Task: estimate the r2SCAN meta-GGA result for intermetallic Ba$_2$SrPd (Immm) (remark: doubtful).
Answer: average v$_F$ 2.931 10⁵ m/s

Task: estimate the DFT (PBEsol) result for intermetallic Pt$_8$Ni (I4/mmm).
Answer: aggregate shear-wave velocity V$_S$ 2.014 km/s and Debye temperature from elastic constants 276.4 K

Q: What does r2SCAN+D3(BJ) give for the B$_{C}$ defect (site 1 of 4) in AgC$_6$F$_5$ (Cmcm) (dopant: B, 4.17%)?
A: The calculated largest energy gap near the Fermi level is 2.233 eV and the calculated gap between the highest occupied and lowest unoccupied levels is 0.576 eV.

Task: estimate the r2SCAN meta-GGA result for intermetallic HfTi$_2$In (P4/mmm).
Answer: a-axis length 4.266 Å and lattice constant c 4.210 Å

Task: estimate the r2SCAN meta-GGA result for a neutral In vacancy in Sr5Ag2In (Fmmm) (32-atom cell).
Answer: mean outward NN displacement Δr around the defect 0.062 Å and largest host-atom relaxation distance 0.209 Å

Task: estimate the PET-OMat-S (machine-learned potential) result for a neutral Ru vacancy (12-fold site) in Zr4Ru7Ge6 (Im-3m) (34-atom cell, from the pure elements).
Answer: E$_{form}$ 1.49 eV

Task: estimate the r2SCAN meta-GGA result for gallium aluminum phosphide (Ga$_2$Al$_3$P$_5$) (Cm).
Answer: calculated largest energy gap near the Fermi level 1.789 eV and calculated gap between the highest occupied and lowest unoccupied levels 1.789 eV

Q: What does DD-RSH-CAM give for C substituting for N (3-fold site) in KH8N3 (C2221) (1 in 18)?
A: The calculated largest energy gap near the Fermi level is 5.281 eV, the calculated gap between the highest occupied and lowest unoccupied levels is 5.281 eV, the net magnetic moment of the simulation cell (spin only) is 1 μB and the largest atomic spin magnetic moment is 0.475 μB.

Q: What does PBE0@PBE give for the (111) vacancy-ordered double perovskite Cs$_2$TeCl$_6$ surface (Fm$\bar{3}$m) (12.0 Å thin film)?
A: The VBM depth below vacuum is 6.92 eV.

Task: estimate the PET-MAD-S 1.6 (machine-learned potential) result for intermetallic HfTiV$_3$Mo$_2$ (C2/m).
Answer: enthalpy of formation -0.01 eV per atom

Q: What does HSEsol give for intermetallic Pt$_2$CuAl (I4/mmm)?
A: The DOS near E$_F$ (about ±0.4 eV) is 0.195 states/eV per atom.

Task: estimate the r2SCAN meta-GGA result for GaAg3 (Pm-3m).
Answer: V/N 17.0 A^3/atom

Q: What does HSE06+D3(BJ) give for the Nb$_{Ta}$ defect (next to 1 S and 5 Se) in TaWSSe$_3$ (Cm) (1 out of 4)?
A: The DOS near E$_F$ (about ±0.4 eV) is 0.287 states/eV per atom.

Task: estimate the r2SCAN+D3(BJ)-ATM result for the Ba$_{Ti}$ defect in rocksalt TiN (1 out of 27).
Answer: DOS near E$_F$ (about ±0.4 eV) 0.397 states/eV per atom

Task: estimate the r2SCAN+rVV10 result for CaMnOS (Cmc21) (remark: not the ground state; doubtful).
Answer: average electron effective mass 1.30 mₑ

Q: What does HSE06 hybrid DFT give for a (010) film of VHf3NbC5 (about 9 Å thick (on the ordered crystal's own axes), with Ta for the outermost Nb)?
A: The DOS near E$_F$ (about ±0.2 eV) is 0.133 states/eV per atom.

Task: estimate the r2SCAN meta-GGA result for intermetallic CaAuBi$_2$ (P4/nmm).
Answer: a-axis length 4.697 Å and lattice constant c 9.745 Å

Task: estimate the PET-OMAD-S (machine-learned potential) result for a (010) slab of tungsten titanium vanadium carbide (WTi$_2$VC$_4$) (C2/m) (4.5 Å thin film).
Answer: E$_{surf}$ 3.56 J/m2

Q: What does DFT (PBEsol) give for the O$_{F}$ defect in lithium tungsten fluoride (LiWF$_6$) (Fm$\bar{3}$m) (1 out of 24)?
A: The substitution energy E$_{sub}$ is -0.42 eV.

Task: estimate the HSE06 hybrid DFT result for the Zn$_{Co}$ defect (site 1 of 2) in C14 TaCo$_2$ (1 out of 24) (remark: doubtful).
Answer: substitution energy E$_{sub}$ -0.14 eV

Q: What does HSEsol give for the (110) surface of NiAlGe (F-43m) (5.9 Å film)?
A: The calculated energy band gap is 0.00 eV.

Q: What does HSE06 hybrid DFT give for the (010) HCdOF surface (Pmn2$_1$) (11.0 Å thin film)?
A: The E$_{surf}$ is 0.32 J/m2.

Q: What does SCAN+rVV10 give for intermetallic ScZrZn$_2$ (P4/mmm) (remark: doubtful: it includes the strain energy of another functional's geometry)?
A: The enthalpy of formation is -0.41 eV per atom.

Q: What does HSE06 hybrid DFT give for Hg$_4$Zn$_2$Se$_3$Te$_2$S (Cm)?
A: The calculated energy band gap is 0.00 eV.

Q: What does r2SCAN+SOC give for the (11$\bar{2}$0) intermetallic BaPd$_2$Ga surface (R$\bar{3}$m) (4.4 Å thin film) (remark: doubtful)?
A: The DOS near E$_F$ (about ±0.2 eV) is 0.636 states/eV per atom.

Q: What does HSE06 hybrid DFT give for the (10$\bar{1}$0) Ti$_2$ZnN MAX phase surface (12.9 Å thin film)?
A: The DOS near E$_F$ (about ±0.2 eV) is 0.414 states/eV per atom.

Task: estimate the vdW-DF3-opt2 result for the (110) intermetallic Sc$_3$Ru$_2$Ni surface (P4/mmm) (9.0 Å thin film).
Answer: vacuum work function 4.24 eV

Task: estimate the DFT-LDA result for the Zn$_{Cu}$ defect (next to 8 Cu) in intermetallic Pd$_3$Cu$_4$ (R$\bar{3}$) (1 out of 16) (remark: doubtful).
Answer: DOS near E$_F$ (about ±0.4 eV) 0.494 states/eV per atom

Q: What does DFT (PBEsol) give for the As$_{N}$ defect (site 1 of 4) in yttrium scandium nitride (Y$_3$Sc$_5$N$_8$) (C2/m) (1 out of 16)?
A: The substitution energy E$_{sub}$ is 3.86 eV.

Q: What does HSE06 hybrid DFT give for the (110) intermetallic Pt$_2$Ni$_3$ surface (I4/mmm) (5.7 Å thin film) (remark: doubtful: the cells may be in different spin or electronic states, so their differences needn't come from the stated change)?
A: The vacuum work function is 4.92 eV.

Q: What does DFT (PBEsol) give for a neutral Cu vacancy in Sr2Cu3Al6 (P31m) (33-atom cell)?
A: The DOS near E$_F$ (about ±0.4 eV) is 0.454 states/eV per atom.

Q: What does DFT-LDA give for cobalt silicide (CoSi$_{31}$) (P1) (distant dopant pair)?
A: The calculated gap between the highest occupied and lowest unoccupied levels is 0.000 eV.